H-covered C(111) diamond, neutral As atom on C's site, surface cell area 0.88 nm²
functional: r2SCAN+rVV10
remark: a carrier lies partly on the slab's underside
mean bond length of As to its host neighbors in the outermost layer, with that site's H taken off: 1.89 Å